According to r2SCAN, IrAg3F7 in Cm has a site-averaged Ir spin moment (incl. induced contributions) of 1 μB.